First-principles data

MACE-MPA-0 (machine-learned potential) run on RuNi2Si6 in P-3m1 finished: formation energy per atom = -0.36 eV/atom
RPBE run on RuPtPdNi in Pmmm (remark: doubtful: it includes the strain energy of another functional's geometry) finished: formation energy per atom = 0.18 eV/atom